DFT results

Task: estimate the r2SCAN+rVV10 result for the etch step (*Si)(*SiH)2Si(NH2) + HF(g) → (*Si)(*SiH)SiF(NH2) + *SiH2 (HF breaking the Si-Si chain bond) on Si(110), with one H on each top Si atom (1.25 nm² cell).
Answer: Δμ⊥ per cell (initial surface → TS, outward positive) -0.10 e Å, Hirshfeld charge of the reacting F in the TS -0.20 e, Hirshfeld charge of the reacting H in the TS 0.02 e and outward dipole moment of the cell with the products adsorbed, relative to the unreacted surface -0.03 e Å